Formula	Symmetry	Theory	Least vertical distance from the electrons' band to the next, near its edge, in HSE06, up to 5 eV [eV]
LaYO2(O2)	Cm	HSE06	0.89